Calculated properties

## HfTiNO in R3m
PBEsol results
D(E) averaged from about 0.4 eV below to about 0.4 eV above E<sub>F</sub>: 0.414 states/eV per atom

## HfZrTiN<sub>3</sub> in C2, boron-on-nitrogen substitution (site 2 of 3), 1/15 substitution
PBEsol results
D(E) averaged from about 0.4 eV below to about 0.4 eV above E<sub>F</sub>: 0.364 states/eV per atom

## TiPtCuAl<sub>3</sub> in Amm2, zinc-on-copper substitution, 16.7% Zn doping
PBEsol results
D(E) averaged from about 0.4 eV below to about 0.4 eV above E<sub>F</sub>: 0.486 states/eV per atom

## HfZr in P-6m2, sodium-on-zirconium substitution, 1/18 substitution
r²SCAN results
D(E) averaged from about 0.4 eV below to about 0.4 eV above E<sub>F</sub>: 0.864 states/eV per atom

## FeCoNi<sub>2</sub>B<sub>4</sub> in Pm, aluminum-on-iron substitution, 1/4 substitution
RPBE results
D(E) averaged from about 0.4 eV below to about 0.4 eV above E<sub>F</sub>: 0.426 states/eV per atom

## TiPtSe<sub>3</sub>Te, iodine-on-tellurium substitution in a sheet, 1/6 substitution
PBEsol results
D(E) averaged from about 0.4 eV below to about 0.4 eV above E<sub>F</sub>: 0.224 states/eV per atom

## SrZn2Sb2 in P-3m1
PBEsol results
D(E) averaged from about 0.4 eV below to about 0.4 eV above E<sub>F</sub>: 0.062 states/eV per atom

## NbV in Pm-3m
r²SCAN results
D(E) averaged from about 0.4 eV below to about 0.4 eV above E<sub>F</sub>: 1.563 states/eV per atom
highest Γ-point phonon frequency of the simulation cell: 237.2 cm-1
direction-averaged ω<sub>p</sub>: 8.247 eV
orientationally averaged ρλ figure of merit: 3.777 10⁻¹⁶ Ω m²

## HfZr5N6 in P-1, Ti substituting for Zr (site 2 of 3), 1 in 10
r²SCAN results
D(E) averaged from about 0.4 eV below to about 0.4 eV above E<sub>F</sub>: 0.333 states/eV per atom

## SrPtGe<sub>3</sub> in I4mm, neutral vacant platinum site, 25-atom supercell
PBEsol results
D(E) averaged from about 0.4 eV below to about 0.4 eV above E<sub>F</sub>: 0.337 states/eV per atom

## cobalt ditelluride in Pnnm
PBEsol results
D(E) averaged from about 0.4 eV below to about 0.4 eV above E<sub>F</sub>: 0.731 states/eV per atom

## SnPtSSe<sub>3</sub> in P3m1, phosphorus-on-sulfur substitution, 1/4 substitution
vdW-DF-C09 results
D(E) averaged from about 0.4 eV below to about 0.4 eV above E<sub>F</sub>: 0.164 states/eV per atom

## PdSe2 in Pa-3, Sb substituting for Se, 1 in 16
r²SCAN results
D(E) averaged from about 0.4 eV below to about 0.4 eV above E<sub>F</sub>: 0.533 states/eV per atom

## Ni<sub>3</sub>Sn in P6<sub>3</sub>/mmc, arsenic-on-tin substitution, 1/6 substitution
r²SCAN results
D(E) averaged from about 0.4 eV below to about 0.4 eV above E<sub>F</sub>: 0.744 states/eV per atom

## InSc<sub>5</sub>N<sub>5</sub>Sb in P3m1, magnesium-on-scandium substitution (site 5 of 5), 1/15 substitution
r2SCAN+SOC results
D(E) averaged from about 0.4 eV below to about 0.4 eV above E<sub>F</sub>: 0.146 states/eV per atom

## Au<sub>3</sub>Mg<sub>2</sub> in P-3m1, neutral vacant magnesium site, 30-atom supercell
PBE+D3(BJ) results
D(E) averaged from about 0.4 eV below to about 0.4 eV above E<sub>F</sub>: 0.310 states/eV per atom

## Ta<sub>2</sub>W<sub>2</sub>CN<sub>3</sub> in Cmm2, niobium-on-tungsten substitution, 1/8 substitution
LDA results
remark: doubtful
D(E) averaged from about 0.4 eV below to about 0.4 eV above E<sub>F</sub>: 0.188 states/eV per atom

## TiHfCN in R3m, neutral Ti vacancy, 28-atom cell
r²SCAN results
D(E) averaged from about 0.4 eV below to about 0.4 eV above E<sub>F</sub>: 0.189 states/eV per atom

## Pd6SiGe2 in P-6
r²SCAN results
D(E) averaged from about 0.4 eV below to about 0.4 eV above E<sub>F</sub>: 0.206 states/eV per atom

## NbMoN<sub>2</sub> in Pmm2
r²SCAN results
D(E) averaged from about 0.4 eV below to about 0.4 eV above E<sub>F</sub>: 0.377 states/eV per atom

## Ge<sub>2</sub>SiC in P3m1, neutral interstitial silicon, 36-atom supercell
PBEsol results
D(E) averaged from about 0.4 eV below to about 0.4 eV above E<sub>F</sub>: 0.218 states/eV per atom

## MoReS2Te2 in Imm2, neutral Re interstitial, 24-atom cell
PBE results
D(E) averaged from about 0.4 eV below to about 0.4 eV above E<sub>F</sub>: 0.381 states/eV per atom

## famatinite-type Cu<sub>3</sub>SbSe<sub>4</sub>, silicon-on-antimony substitution, 1/4 substitution
r²SCAN results
D(E) averaged from about 0.4 eV below to about 0.4 eV above E<sub>F</sub>: 0.346 states/eV per atom

## TiCo<sub>2</sub>Al<sub>2</sub> in I4mm
PBE results
D(E) averaged from about 0.4 eV below to about 0.4 eV above E<sub>F</sub>: 0.752 states/eV per atom